Simulation summary

Measurements on TiRu (Pm-3m) find a = 3.067 Å (B2). With GGA-PBEsol, we obtain for B2 TiRu (space group Pm-3m) a lattice parameter a of 3.047 angstrom, a density of 8.745 g/cm³ and a mean nearest-neighbor separation of 2.639 angstrom.
With OFR2, we obtain for CsRbAuBr (space group F$\bar{4}$3m) an orientationally averaged effective hole mass (harmonic average) of 1.303 m_e.
Calculations on In$_{5}$GaSe$_{3}$S$_{3}$ (space group P3m1) ((0001) plane strained biaxially by +2.25%, remaining dimensions unchanged) with B1WC yield a calculated band gap E$_{g}$ of 1.0 eV.
Calculations on Pb$_{3}$SnSe$_{4}$ (space group C2/m) with LAK yield an average volume per atom of 31 Å3/atom.